Simulation summary

We ran r2SCAN+rVV10 with HSE06 band edges on R-3m MgCN2(11-20) on R-3 CaPtF6(10-11) and found that its Ev(MgCN2) - Ev(CaPtF6) is 2.51 eV and its Ec(MgCN2) - Ec(CaPtF6) is 2.89 eV.